Computed values

(110) Ag<sub>2</sub>GeS<sub>2</sub>Se surface [Cmc2<sub>1</sub>], 6.0 Å thick film / HSE06 / ionization energy 6.43 eV
MAX-phase AlNTi<sub>2</sub> / HSE03 / density of states within about 0.4 eV of the Fermi level 0.357 states/eV per atom
LiAlSe2 [I-42d], neutral Se vacancy, 32-atom cell, from the pure elements / HSE06 / formation energy 3.53 eV
YIr4Ga6, (001) film, about 9 Å thick (on the ordered crystal's own axes), with Al for the outermost Ga / PBEsol / mean distance to the nearest neighbour 2.490 Å / height between the outermost atoms 8.032 Å / distance from a replaced site to the nearest atom of the rest of the film 2.487 Å
C<sub>15</sub>Hf<sub>2</sub>Nb<sub>16</sub> [C2/m], middle one of the dopant pairs / PET-OMAD-S (machine-learned potential) / interaction energy of the pair (negative for attraction) 0.041 eV
Sr5AgZn4 [P4/mmm], (101) surface, 11.2 Å film / HSE06 / density of states within about 0.2 eV of the Fermi level 0.601 states/eV per atom
(001) GaIrSc surface [Pnma], 15.0 Å thick film / r²SCAN / mean distance to the nearest neighbour 2.559 Å / distance between the film's outermost nuclei 14.05 Å / shortest distance between two atoms 2.422 Å
Au<sub>3</sub>Cu, slab cut parallel to the (0001) plane, thickness ≈ 12 Å, indexed as {0001} in the underlying hexagonal cell / vdW-DF-cx (remark: doubtful) / density of states within about 0.2 eV of the Fermi level 0.339 states/eV per atom
AlBaMgPt<sub>2</sub> [I-4m2] / PBEsol / bulk modulus 83 GPa
RuIrNi2Al4 [R-3m], (11-20) surface, 8.3 Å film / MACE-MPA-0 (machine-learned potential) / surface energy 1.68 J/m²
delta-Sb<sub>2</sub>Te, Rh<sub>Sb</sub> center (site 1 of 3), on 1 of 24 sublattice sites / r²SCAN+D3(BJ) / lattice constant a 4.263 Å / lattice constant c 17.50 Å / mean distance from the doped site to its 3 nearest neighbours 2.661 Å / change in volume per atom -3.465 %
(100) PdSbSr surface [I4<sub>1</sub>md], 6.7 Å thick film / HSE06 (remark: doubtful) / density of states within about 0.2 eV of the Fermi level 0.539 states/eV per atom